{"formula": "ordered HfSe₁.₈Te₀.₂", "sg": "P3m1", "case": "-2% biaxial strain parallel to (0001)", "xc": "r²SCAN+D3(BJ)", "out-of-plane strain ε⊥ for the (0001) orientation [%]": 0.881}